r²SCAN+rVV10 run on BPSG dielectric containing three boron and two phosphorus atoms per 14 silicon atoms (represented by Si28B6P4O75), reaction B-O + H2 → B-H + H-O of one molecule with one B-O bond, at the transition state for a representative 1.37 Å B–O bond, attacked B coordinated by 3 O, leaving O by 1 B and 1 Si at 138° to the bond (remark: the glass is a bond-switching model) finished: imaginary frequency (rest of the glass fixed) = 1316 1/cm, distance between the attacked B and the leaving O = 1.62 angstrom, B–H distance (attacked atom to the molecule's attacking atom) = 1.37 angstrom, H–H separation between the attacking and transferring atoms of the molecule = 1.09 angstrom, interatomic distance between the departing O and the migrating H = 1.18 angstrom
r²SCAN+rVV10 run on non-crystalline TiO2, reaction Ti-O + NH3 → Ti-NH2 + H-O of one molecule with one Ti-O bond, at one 1.79 Å bond picked for a low product, with the attacked Ti bonded to 5 O, and the leaving O to 2 Ti at an angle of 138° to the bond, at the transition state (remark: a learned potential made the glass; other bonds change too; the attacked bond doesn't fully break) finished: imaginary frequency (rest of the glass fixed) = 1227 1/cm, distance between the attacked Ti and the leaving O = 2.03 angstrom, r(Ti_attacked–N_molecule) = 1.94 angstrom, distance between the N of the molecule and the transferred H = 1.42 angstrom, interatomic distance between the departing O and the migrating H = 1.16 angstrom
r²SCAN+rVV10 run on hydrogenated amorphous silicon carbonitride (a-SiCN:H, 39 at.% H, Si36N22C28H54 cell), reaction Si-CH3 + H2 → Si-H + CH4 of one molecule with one Si-CH3 bond, at one 1.88 Å bond picked as typical, with the attacked Si bonded to 4 C, and the leaving C to 3 H and 1 Si at angles of 107°, 113° and 115° to the bond, at the transition state (remark: the glass is a bond-switching model; other bonds change too) finished: imaginary frequency (rest of the glass fixed) = 1336 1/cm, distance between the attacked Si and the leaving C = 2.26 angstrom, Si–H distance (attacked atom to the molecule's attacking atom) = 1.73 angstrom, H–H separation between the attacking and transferring atoms of the molecule = 1.06 angstrom, interatomic distance between the departing C and the migrating H = 1.40 angstrom
r²SCAN+rVV10 run on non-crystalline Al2SiO5, reaction Al-O + HF → Al-F + H-O of one molecule with one Al-O bond, at one 1.72 Å bond picked for a low transition state, with the attacked Al bonded to 4 O, and the leaving O to 1 Si and 1 Al at an angle of 121° to the bond, at the transition state (remark: a learned potential made the glass; the attacked bond doesn't fully break) finished: imaginary frequency (rest of the glass fixed) = 124 1/cm, distance between the attacked Al and the leaving O = 1.79 angstrom, r(Al_attacked–F_molecule) = 2.07 angstrom, distance between the F of the molecule and the transferred H = 1.05 angstrom, interatomic distance between the departing O and the migrating H = 1.39 angstrom
r²SCAN+rVV10 run on amorphous Si40C44H60 (SiC:H, [H] = 42 at.%), reaction Si-CH3 + H2O → Si-OH + CH4 of one molecule with one Si-CH3 bond, at one 1.88 Å bond picked for a low transition state, with the attacked Si bonded to 2 C and 2 Si, and the leaving C to 3 H and 1 Si at angles of 108°, 109° and 114° to the bond, at the transition state (remark: the glass is a bond-switching model) finished: imaginary frequency (rest of the glass fixed) = 1085 1/cm, distance between the attacked Si and the leaving C = 2.26 angstrom, r(Si_attacked–O_molecule) = 1.93 angstrom, distance between the O of the molecule and the transferred H = 1.15 angstrom, interatomic distance between the departing C and the migrating H = 1.45 angstrom
r²SCAN+rVV10 run on normal-density amorphous SiO2 generated by bond switching, reaction Si-O + HF → Si-F + H-O of one molecule with one Si-O bond, at the saddle point for breaking a typical 1.61 Å bond between the Si under attack (4 O neighbors) and the leaving O (2 Si neighbors, bond angle 141°) (remark: the glass is a bond-switching model; the highest of 2 saddles) finished: imaginary frequency (rest of the glass fixed) = 134 1/cm, distance between the attacked Si and the leaving O = 1.77 angstrom, r(Si_attacked–F_molecule) = 1.86 angstrom, distance between the F of the molecule and the transferred H = 1.37 angstrom, interatomic distance between the departing O and the migrating H = 1.06 angstrom
r²SCAN+rVV10 run on hydrogenated amorphous silicon nitride (a-SiN:H, 20 at.% H, Si44N62H26 supercell), reaction Si-H + HBr → Si-Br + H2 of one molecule with one Si-H bond, at one 1.48 Å bond picked for a low transition state, with the attacked Si bonded to H at 1.48, N at 1.74, N at 1.75 and N at 1.78 Å, and the leaving H to 1 Si, at the transition state (remark: the glass is a bond-switching model) finished: imaginary frequency (rest of the glass fixed) = 104 1/cm, distance between the attacked Si and the leaving H = 1.95 angstrom, r(Si_attacked–Br_molecule) = 2.86 angstrom, distance between the Br of the molecule and the transferred H = 2.23 angstrom, distance between the leaving H and the transferred H = 0.81 angstrom
r²SCAN+rVV10 run on non-crystalline As2Se3, reaction As-Se + H2O → As-OH + H-Se of one molecule with one As-Se bond, at one 2.4 Å bond picked as typical, with the attacked As bonded to 3 Se, and the leaving Se to 1 Se and 1 As at an angle of 97° to the bond, at the transition state (remark: a learned potential made the glass) finished: imaginary frequency (rest of the glass fixed) = 725 1/cm, distance between the attacked As and the leaving Se = 3.44 angstrom, r(As_attacked–O_molecule) = 1.96 angstrom, distance between the O of the molecule and the transferred H = 1.23 angstrom, interatomic distance between the departing Se and the migrating H = 1.75 angstrom
r²SCAN+rVV10 run on H12Si108 model of a-Si:H with 10% H, reaction Si-Si + NH3 → Si-NH2 + H-Si of one molecule with one Si-Si bond, at one 2.33 Å bond picked as typical, with the attacked Si bonded to 4 Si, and the leaving Si to 4 Si at angles of 98°, 99° and 102° to the bond, at the transition state (remark: a learned potential made the glass; other bonds change too) finished: imaginary frequency (rest of the glass fixed) = 1057 1/cm, distance of the leaving Si from the Si under attack = 2.70 angstrom, r(Si_attacked–N_molecule) = 2.66 angstrom, distance between the N of the molecule and the transferred H = 1.55 angstrom, interatomic distance between the departing Si and the migrating H = 1.71 angstrom
r²SCAN+rVV10 run on borosilicate glass with four B to 15 Si (modelled as Si30B8O72), reaction Si-O + HF → Si-F + H-O of one molecule with one Si-O bond, at one 1.61 Å bond picked as typical, with the attacked Si bonded to 4 O, and the leaving O to 2 Si at an angle of 148° to the bond, at the transition state (remark: the glass is a bond-switching model) finished: imaginary frequency (rest of the glass fixed) = 256 1/cm, distance between the attacked Si and the leaving O = 1.80 angstrom, r(Si_attacked–F_molecule) = 1.89 angstrom, distance between the F of the molecule and the transferred H = 1.29 angstrom, interatomic distance between the departing O and the migrating H = 1.09 angstrom
r²SCAN+rVV10 run on non-crystalline Hf2Si2O5N2, reaction Hf-O + H2O → Hf-OH + H-O of one molecule with one Hf-O bond, at one 1.89 Å bond picked as typical, with the attacked Hf bonded to 3 O and 2 N, and the leaving O to 1 Si and 1 Hf at an angle of 157° to the bond, at the transition state (remark: a learned potential made the glass; the attacked bond doesn't fully break) finished: imaginary frequency (rest of the glass fixed) = 199 1/cm, distance between the attacked Hf and the leaving O = 2.11 angstrom, r(Hf_attacked–O_molecule) = 2.06 angstrom, distance between the O of the molecule and the transferred H = 1.85 angstrom, interatomic distance between the departing O and the migrating H = 0.99 angstrom
r²SCAN+rVV10 run on non-crystalline Si2N2O, reaction Si-O + H2O → Si-OH + H-O of one molecule with one Si-O bond, in the activated complex formed at one typical bond 1.61 Å long, with 3 O and 1 N around the attacked silicon and 2 Si around the outgoing oxygen at 122° to the bond (remark: a learned potential made the glass; the attacked bond doesn't fully break) finished: imaginary frequency (rest of the glass fixed) = 524 1/cm, distance between the attacked Si and the leaving O = 1.73 angstrom, r(Si_attacked–O_molecule) = 1.95 angstrom, distance between the O of the molecule and the transferred H = 1.48 angstrom, interatomic distance between the departing O and the migrating H = 1.07 angstrom
r²SCAN+rVV10 run on amorphous Al2O3, reaction Al-O + H2O → Al-OH + H-O of one molecule with one Al-O bond, at one 1.79 Å bond picked as typical, with the attacked Al bonded to 4 O, and the leaving O to 3 Al at angles of 125° and 134° to the bond, at the transition state (remark: a learned potential made the glass; other bonds change too; the attacked bond doesn't fully break) finished: imaginary frequency (rest of the glass fixed) = 490 1/cm, distance between the attacked Al and the leaving O = 1.91 angstrom, r(Al_attacked–O_molecule) = 1.93 angstrom, distance between the O of the molecule and the transferred H = 2.45 angstrom, interatomic distance between the departing O and the migrating H = 0.98 angstrom
r²SCAN+rVV10 run on phosphorus-doped oxide (PSG) with 1 P per 8 Si (Si32P4O74 cell), reaction P-O + H2 → P-H + H-O of one molecule with one P-O bond, at the transition state for a representative 1.57 Å P–O bond, attacked P coordinated by 4 O, leaving O by 1 P and 1 Si at 153° to the bond (remark: the glass is a bond-switching model; the highest of 2 saddles; the H passes by way of another atom; a higher saddle may lie on the way) finished: imaginary frequency (rest of the glass fixed) = 1483 1/cm, distance between the attacked P and the leaving O = 1.58 angstrom, P–H distance (attacked atom to the molecule's attacking atom) = 1.74 angstrom, H–H separation between the attacking and transferring atoms of the molecule = 1.05 angstrom, interatomic distance between the departing O and the migrating H = 2.56 angstrom
r²SCAN+rVV10 run on carbon-doped oxide (SiCOH) with two CH3 for every three Si (amorphous Si27C18O45H54 model), reaction Si-CH3 + HF → Si-F + CH4 of one molecule with one Si-CH3 bond, transition state for one representative 1.83 Å Si–C bond, attacked Si coordinated by 3 O and 1 C, leaving C by 3 H and 1 Si at 108°, 111° and 113° to that bond (remark: the glass is a bond-switching model) finished: imaginary frequency (rest of the glass fixed) = 721 1/cm, distance between the attacked Si and the leaving C = 2.07 angstrom, r(Si_attacked–F_molecule) = 1.93 angstrom, distance between the F of the molecule and the transferred H = 1.23 angstrom, interatomic distance between the departing C and the migrating H = 1.30 angstrom
r²SCAN+rVV10 run on fluorosilicate glass (SiOF) with 7% F (modelled as Si36F8O68), reaction Si-O + H2 → Si-H + H-O of one molecule with one Si-O bond, at one 1.62 Å bond picked as typical, with the attacked Si bonded to 4 O, and the leaving O to 2 Si at an angle of 142° to the bond, at the transition state (remark: the glass is a bond-switching model) finished: imaginary frequency (rest of the glass fixed) = 1023 1/cm, distance between the attacked Si and the leaving O = 1.84 angstrom, Si–H distance (attacked atom to the molecule's attacking atom) = 1.64 angstrom, H–H separation between the attacking and transferring atoms of the molecule = 1.16 angstrom, interatomic distance between the departing O and the migrating H = 1.11 angstrom